DFT results

Calculations on zinc-blende silicon carbide (under biaxial strain of +2% in the (111) plane, other dimensions fixed) with r2SCAN yield an energy difference ΔE with respect to the unstrained lattice of 14.72 meV/atom and an average of the two in-plane principal stresses (tension taken as positive) of 11.47 GPa.
Calculations on tetragonal MoW2Ta2 (I4mm) ((001) plane strained biaxially by +2%) with BLYP yield a density of states N(E) averaged over approximately E_F ± 0.2 eV of 0.553 states/eV per atom.
Calculations on hexagonal cadmium sulfide (CdS) (P63/mmc) with LDA yield a computed band gap of 0.18 eV. As measured, CdS (hexagonal) has a band gap of 2.5 eV (direct, bulk).
Calculations on rhombohedral ordered AlP0.5As0.5 (R3m) with PET-OMAD-S (machine-learned potential) yield a cell volume per atom of 21.6 Å3/atom.
With LDA, we obtain for trigonal ordered MgSe0.25Te0.75 (P3m1) ((0001) plane strained biaxially by -1%) (remark: without LO-TO splitting) a highest-frequency Γ mode without LO–TO splitting of 313 cm⁻¹.
Calculations on triclinic TiGeSi2N4O2 (P1) with GLLB-SC yield a computed min. direct gap of 4.577 eV.
With PBE, we obtain for orthorhombic HgZnAu2Ca3Sr3 (Amm2) a density of states N(E) averaged over approximately E_F ± 0.2 eV of 0.577 states/eV per atom.
With TPSS, we obtain for Cd3SnTe4 (Imma) (remark: doubtful: it includes the strain energy of another functional's geometry) an E_form of -0.30 eV atom⁻¹.
Calculations on tetragonal SrKI3 (P4/mbm) with PBE yield a computed min. direct gap of 3.465 eV.
Calculations on orthorhombic AlGa2N3 (Cmc21) ((001) plane strained biaxially by -0.8%) with GLLB-SC yield a m_h* (harmonic average over directions) of 0.571 m₀.
Calculations on Bi2O3 (P-3m1) with r2SCAN yield a unit cell dimension a of 3.861 Å, a lattice parameter c of 5.934 Å, a ρ of 10.10 g/cc and an average nearest-neighbor distance ⟨d_NN⟩ of 2.368 Å. Experimentally, Bi2O3 (bismite, P21/c) has a density of 9 g/cm³.
Calculations on rutile MnF2 (P42/mnm) (+3.6% biaxial strain in the (001) plane, other dimensions held) with PW91 (remark: not the ground state) yield a maximum spin magnetic moment on a single atom of 4.717 Bohr magnetons, an energy difference ΔE with respect to the unstrained lattice of 19.24 meV/atom and an average of the two in-plane principal stresses (tension taken as positive) of 5.824 GPa. Measurements on unstrained MnF2 (rutile, P42/mnm) find an ordered moment of 5 μB (for Mn).